Calculated properties

Q: What does r2SCAN+rVV10 give for Ru adatom (single) on Ru(0001), top layer Ru_3Cu in composition (remark: the slab's magnetism may be an artefact; the added element's arrangement is assumed)?
A: The distance to the nearest Ru atom (at its lowest site) is 2.35 Å, the height above the clean surface's outermost atom (at its lowest site) is 1.50 Å, the Bader charge (at its lowest site) is -0.07 e and the magnitude of its Hirshfeld spin moment (at its lowest site) is 0.00 μB.